First-principles data

compound  symmetry  case  theory  nearest-neighbour distance of Zn in the bulk, charge state +1 [Å]  Lowdin charge of Zn, bulk defect in charge state +1 [e]  Hirshfeld μ(Zn), bulk site, charge state +1 [μ_B]
Si  Fd3̄m  90° Shockley partial dislocation with an Zn interstitial, Burgers vector 1/6⟨112⟩, line along ⟨110⟩, glide plane (111), core structure: glide set, with the double-period reconstruction, one defect per 15.4 Å of line  r2SCAN meta-GGA  2.46  1.24  0.15